Computed values

Calculations on AlBSb2 (R3m, No. 160) with SCAN yield a density of states within about 0.2 eV of the Fermi level of 0.025 states/eV per atom.

With PBEsol, we obtain for trigonal BaSi2 (P-3m1) (at 2 GPa) a change in volume of -3.300 %.

With mBJ, we obtain for yttrium orthoaluminate (R-3, No. 148) (remark: doubtful) a hole mass (harmonic mean over directions) of 1.944 m_e.

Calculations on Ti5Te2Se2 (C2/m, No. 12) (-3.6% biaxial strain parallel to (100)) with PET-OMAD-S (machine-learned potential) yield an energy relative to the unstrained cell of 22.88 meV/atom and a mean in-plane stress, positive in tension of -5.793 GPa.

With PET-OMat-S (machine-learned potential), we obtain for HfW5N6 (P-6m2) (remark: without LO-TO splitting) a highest zone-center phonon frequency of 616 cm-1.

Calculations on Ni3SeO6 (R3) with LDA (remark: not the ground state) yield a net magnetic moment of 0.59 μB/atom.

Calculations on FePtNi (P3m1, No. 156) (+2% biaxial strain parallel to (0001)) with optB86b-vdW yield a volume of 13.2 Å³/atom.

With SevenNet-0 (machine-learned potential), we obtain for AsIn3O6 (R3) a volume of 13.3 Å³/atom.